compound, symmetry, method, "near-Fermi-level density of states (DOS, window half-width ≈ 0.2 eV) [states/eV per atom]"
Zr4N, Pm-3m, HSE06, 0.695